Calculated properties

r²SCAN gives orthorhombic Ti2VC3 [Immm] a volume of 9.7 Å³ per atom.
r²SCAN predicts that tetragonal Y2Pd4AuGe3 [P-4m2] has a nearest neighbours (Pd–Ge) of 2.38 Å, a nearest neighbours (Pd–Au) of 2.69 Å and a nearest neighbours (Y–Pd) of 3.07 Å.
r2SCAN+rVV10 gives orthorhombic SrSn3Sb4 [Pnma] (remark: metallic, and in good metals electrons carry most of the heat) a bulk over shear modulus of 1.56, a longitudinal sound speed of 3.28 km/s, a transverse sound speed of 1.93 km/s, a mean sound speed of 2.14 km/s, a Debye temperature of 200 K and a minimum lattice thermal conductivity of 0.39 W/(m K).
r2SCAN+rVV10 predicts that cubic Cs4HF3 [Pm-3m] has an electrons per atom (filled shells, Cs 5p) of 5.9, a band centre from the valence band top (filled shells, Cs 5p) of -8.57 eV, an electrons per atom (filled shells, H 1s) of 1.6, a band centre from the valence band top (filled shells, H 1s) of -0.94 eV, an electrons per atom (filled shells, F 2p) of 5.8 and a band centre from the valence band top (filled shells, F 2p) of -3.67 eV.
r²SCAN predicts that triclinic HPTeO5 [P-1] has an electrons per atom (filled shells, Te 5p) of 1.7, a band centre from the valence band top (filled shells, Te 5p) of -7.26 eV, an electrons per atom (filled shells, O 2p) of 4.9 and a band centre from the valence band top (filled shells, O 2p) of -4.54 eV.
r²SCAN predicts that trigonal NaMgNiIO6 [P312] has a magnetic moment of 0.00 μB per atom.
r²SCAN gives tetragonal Ba2Mg [I4/mmm] (remark: metallic, and in good metals electrons carry most of the heat) an electronic thermal conductivity by Wiedemann Franz at 300 K (PBEsol) of 14 W/(m K), a bulk over shear modulus of 1.46, a longitudinal sound speed of 2.65 km/s, a transverse sound speed of 1.59 km/s, a mean sound speed of 1.76 km/s, a Debye temperature of 141 K and a minimum lattice thermal conductivity of 0.24 W/(m K).
r²SCAN gives monoclinic Sc2ZrAg6 [C2/m] a unscreened plasma energy of free electrons of 2.63 eV, a least unscreened plasma energy over polarisations of 2.06 eV, a lowest plasmon of 10.76 eV, a plasmonic quality −ε1/ε2 at 633 nm of 0.06, a sunlight absorbed by an opaque piece of 45 % and a daylight through a 10 nm film of 30 %.
r²SCAN gives Ti2WSi2 [P4/mbm] a reflectance (450 nm) of 47 %, a reflectance (550 nm) of 49 %, a reflectance (633 nm) of 49 % and a reflectance (650 nm) of 50 %.
r2SCAN+rVV10 gives rhombohedral Rb4Ce3HfSe8 [R-3m] a mean Bader basin volume (Rb) of 28.5 Å³, a mean Bader basin volume (Ce) of 21.8 Å³, a mean Bader basin volume (Hf) of 14.8 Å³ and a mean Bader basin volume (Se) of 38.0 Å³.
r2SCAN+U gives SrFe2(PO4)2·2H2O [C2/m] an electron mass (along b) of 20 m_e and an electron mass (along c) of 38 m_e.
r2SCAN+U+rVV10 predicts that CsTlCo2Br6 [C2/c] has a formation energy of -0.97 eV per atom.
r²SCAN gives tetragonal Cr3CoRh4 [I4/mmm] a volume of 13.3 Å³ per atom.
r²SCAN predicts that Sr3Cu2As4 [C2/m] has an interband ε2 (0.5 eV) of 18, an interband ε2 (0.75 eV) of 16, an interband ε2 (1 eV) of 18, an interband ε2 (1.25 eV) of 17, an interband ε2 (1.5 eV) of 13 and an interband ε2 (2 eV) of 14.
r²SCAN predicts that rhombohedral Au2SnAs [R-3m] has a formation energy of 0.03 eV per atom.
r²SCAN predicts that rhombohedral RaAg6F12 [R-3m] has an electrons per atom (filled shells, Ag 4d) of 9.5, a band centre from the valence band top (filled shells, Ag 4d) of -2.46 eV, an electrons per atom (filled shells, F 2p) of 5.7 and a band centre from the valence band top (filled shells, F 2p) of -3.76 eV.
r²SCAN gives orthorhombic TiBi2 [Fddd] a bulk modulus of 78 GPa.
r²SCAN predicts that monoclinic ZrTi2Ni3PdAs4 [Pm] (remark: metallic, and in good metals electrons carry most of the heat) has a bulk over shear modulus of 2.24, a longitudinal sound speed of 5.58 km/s, a transverse sound speed of 2.95 km/s, a mean sound speed of 3.30 km/s, a Debye temperature of 393 K and a minimum lattice thermal conductivity of 1.0 W/(m K).
r²SCAN predicts that cubic YPdCu4 [F-43m] has a mean Bader basin volume (Y) of 13.7 Å³, a mean Bader basin volume (Pd) of 19.5 Å³ and a mean Bader basin volume (Cu) of 13.3 Å³.
r²SCAN predicts that tetragonal MnFePt2 [P4/mmm] has a log moment slope with log volume of 0.45 and a hydrostatic bulk modulus of 194 GPa.
r²SCAN predicts that tetragonal HfPd9Sn2 [P4/mmm] has a colour CIELAB (L*) of 83, a colour CIELAB (a*) of -4, a colour CIELAB (b*) of 1 and a colour CIELAB (C*) of 4.
r2SCAN+U gives monoclinic PbMo3(BO3)4 [C2] an electron effective mass of 3.90 electron masses.
r²SCAN gives tetragonal TiMnPd2 [I4/mmm] a permittivity at 633 nm (ε1) of 5.2 and a permittivity at 633 nm (ε2) of 21.
r²SCAN predicts that InS [I4/mmm] has an electrons per atom (filled shells, In 5s) of 1.1, a band centre from the valence band top (filled shells, In 5s) of -5.36 eV, an electrons per atom (filled shells, In 5p) of 1.5, an electrons per atom (filled shells, S 3p) of 4.6 and a band centre from the valence band top (filled shells, S 3p) of -3.17 eV.
r²SCAN predicts that ScZr2 [C2/c] has an interband ε2 (3 eV) of 14 and an interband ε2 (5 eV) of 7.5.
r²SCAN predicts that PaPuO4 [R-3m] has a nearest neighbours (Pa–O) of 2.19 Å and a nearest neighbours (Pu–O) of 2.43 Å.
r2SCAN+SOC predicts that trigonal TlTaO3 [P-31c] has a valence spin splitting of 0.00 meV, a valence spin splitting coefficient α of 0.00 eV Å, a conduction spin splitting of 0.00 meV and a conduction spin splitting coefficient α of 0.00 eV Å.
r²SCAN predicts that Pd2Au3Zn4 [C2/m] has a nearest neighbours (Au–Zn) of 2.64 Å and a nearest neighbours (Pd–Zn) of 2.66 Å.
r²SCAN gives tetragonal La8Al [I4/mmm] an elastic constant (C11) of 47.3 GPa, an elastic constant (C12) of 19.1 GPa, an elastic constant (C13) of 17.5 GPa, an elastic constant (C33) of 45.0 GPa, an elastic constant (C44) of 20.8 GPa and an elastic constant (C66) of 4.3 GPa.
r²SCAN gives monoclinic BaY(BO3)2 [C2/c] a nearest neighbours (B–O) of 1.36 Å, a nearest neighbours (Y–O) of 2.27 Å and a nearest neighbours (Ba–O) of 2.68 Å.
r²SCAN predicts that D0a NbNi3 has a permittivity at 633 nm (ε1) of 11 and a permittivity at 633 nm (ε2) of 34.
r2SCAN+rVV10 predicts that C20H20N6NiO10 [P-1] has a volume of 9.2 Å³ per atom.